A neutral W vacancy (site 1 of 3) in monoclinic NbW3S3Se5 (space group #8) (24-atom cell) was studied in r2SCAN+rVV10 (remark: doubtful: the cell, or its vacuum, may be too small for this result), where its density of states within about 0.4 eV of the Fermi level equals 0.377 states/eV per atom.
Within PBEsol, tetragonal HfIrCoAl (space group #119) is found to have a density of states within about 0.4 eV of the Fermi level of 0.441 states/eV per atom, a spin polarisation near the Fermi level of 25.54 %, a shear modulus (Hill average) of 81.88 GPa, a Young's modulus (Hill average) of 216.9 GPa, an elastic constant C11 of 279.5 GPa and an elastic constant C12 of 169.7 GPa.
Within r2SCAN+SOC, Si substituting for Ga (next to 6 Mg and 3 Sc) in MgScGa (space group P31m) (1 in 9) is found to have a density of states within about 0.4 eV of the Fermi level of 0.490 states/eV per atom.
A neutral interstitial B atom in rhombohedral Ba2Pd6GeAs (space group #166) (30-atom cell) was studied in vdW-DF2, where its density of states within about 0.4 eV of the Fermi level equals 0.372 states/eV per atom.
Within PBEsol, V2Pd2AgAu (space group C2) (remark: doubtful) is found to have a density of states within about 0.4 eV of the Fermi level of 0.813 states/eV per atom, a spin polarisation near the Fermi level of 3.10 %, a largest spin moment on one atom of 0.822 μB and an energy of mixing from VPdAu and VPdAg in the C2/c structure of -5.610 meV/atom.
hexagonal Ca5Ir3O12 (space group #189) was studied in r2SCAN+SOC, where its density of states within about 0.4 eV of the Fermi level equals 0.396 states/eV per atom.
Within PBEsol, hexagonal ordered TiP0.5Sb0.5 (space group #194) is found to have a density of states within about 0.4 eV of the Fermi level of 0.466 states/eV per atom.
Within HSE06, a neutral Pt vacancy (4-fold site) in tetragonal Y2Pt3PdGe4 (space group #115) (30-atom cell) is found to have a density of states within about 0.4 eV of the Fermi level of 0.401 states/eV per atom.
A substitutional Au impurity at the Pd site in B2 PdIn (1 in 16) was studied in r²SCAN, where its density of states within about 0.4 eV of the Fermi level equals 0.319 states/eV per atom.
Within r²SCAN, a substitutional Ta impurity at the vanadium site (site 1 of 2) in orthorhombic V3Ru (space group #63) (16.7% Ta) is found to have a density of states within about 0.4 eV of the Fermi level of 0.650 states/eV per atom.
Within r2SCAN+SOC, a neutral N vacancy (site 2 of 4) in tetragonal Zr8CN7 (space group #123) (32-atom cell) is found to have a density of states within about 0.4 eV of the Fermi level of 0.326 states/eV per atom.
Within r²SCAN, a substitutional Cu impurity at the Ni site in cubic Y2NiZn (space group #225) (25% Cu) is found to have a density of states within about 0.4 eV of the Fermi level of 0.670 states/eV per atom.